DFT results

PBE0-D3(BJ) on r2SCAN+rVV10 geometries run on P-doped silica glass (PSG, atomic P/Si = 1/8, Si₃₂P₄O₇₄ supercell), reaction Si-O + CH3OH → Si-OCH3 + H-O of one molecule with one Si-O bond, single typical site: bond length 1.61 Å, Si under attack with 4 O neighbors, departing O with 2 Si neighbors and a bond angle of 132° (remark: not checked against measurements; the glass is a bond-switching model) finished: pre-reaction complex (PRC) formation energy from the free gas molecule and the empty glass host = -0.53 eV
r2SCAN+rVV10 run on fluorinated silica glass (SiOF) at 7 at.% F (simulated as Si₃₆F₈O₆₈), reaction Si-O + HBr → Si-Br + H-O of one molecule with one Si-O bond, at one 1.59 Å bond picked as typical, with the attacked Si bonded to 1 F and 3 O, and the leaving O to 2 Si at an angle of 153° to the bond (remark: not checked against measurements; the glass is a bond-switching model) finished: pre-reaction complex (PRC) formation energy from the free gas molecule and the empty glass host = -0.24 eV